r2SCAN meta-GGA predicts that ScIn7 (space group Fm-3m) has a V/N of 24.6 A^3/atom.
r2SCAN meta-GGA predicts that MnCo3 (space group Fm-3m) has a V/N of 11.5 A^3/atom.